First-principles data

Cu2InO4Sc (space group P-3m1, #164), (0001) biaxial strain, ε = -1.5% by HSE06 => calculated E_g (direct) 3.149 eV
ordered W0.5Mo0.5O3 (space group P4/nmm, #129), (110) biaxial strain, ε = +0.5% by HSE06@PBE => calculated E_g (direct) 1.493 eV